Calculated properties

Task: estimate the r²SCAN result for SrPd3Al2 in P6/mmm, no. 191.
Answer: (ρλ)_max (worst transport axis) 64.0 ×10⁻¹⁶ Ω m²

Task: estimate the r²SCAN result for BaIrAl2 in R-3m, no. 166.
Answer: (ρλ)_max (worst transport axis) 53.3 ×10⁻¹⁶ Ω m²

Task: estimate the r²SCAN result for Ti4WBi2 in I4/mcm, no. 140.
Answer: (ρλ)_max (worst transport axis) 81.5 ×10⁻¹⁶ Ω m²

Task: estimate the r²SCAN result for Rh5PtZn6 in Cmmm.
Answer: (ρλ)_max (worst transport axis) 9.82 ×10⁻¹⁶ Ω m²

Task: estimate the r²SCAN result for HfZr2Pt in Imm2.
Answer: (ρλ)_max (worst transport axis) 21.1 ×10⁻¹⁶ Ω m²

Q: What does r²SCAN give for FeNi2Rh3 in Cmmm, no. 65?
A: The (ρλ)_max (worst transport axis) is 10.5 ×10⁻¹⁶ Ω m² and the transport spin polarization is 51 %.

Q: What does r²SCAN give for Mg2ZrNbN4 in P2/m, no. 10?
A: The (ρλ)_max (worst transport axis) is 29.6 ×10⁻¹⁶ Ω m².

Q: What does r²SCAN give for ScMnRu2C in P4/mmm, no. 123?
A: The (ρλ)_max (worst transport axis) is 19.9 ×10⁻¹⁶ Ω m².